Simulation summary

formula, symmetry, system, functional, remark, surface energy [J/m²]
alpha-Sr2VO4, I4/mmm, "(001) surface, 12.6 Å film", r2SCAN+rVV10, doubtful: it includes the strain energy of another functional's geometry, 0.89